First-principles data

| formula | symmetry | functional | remark | mixing energy relative to VSn and TaSn in the I4/mmm structure [meV atom⁻¹] |
|---|---|---|---|---|
| Sn2TaV | I4mm | rVV10 | doubtful: it includes the strain energy of another functional's geometry | 14.42 |